Calculated properties

optB88-vdW//rev-vdW-DF2 gives the reaction HCOOH* → CHOH* + O* on Mo(321) precovered with 2.7 CH2CHCH2 per nm² (1.11 nm² cell) (remark: the same calculation in rev-vdW-DF2 missed its lab check on clean surfaces' barriers; any barrier to entering the layer is left out) a transition-state energy referenced to the vapour-phase reactant of -1.51 eV.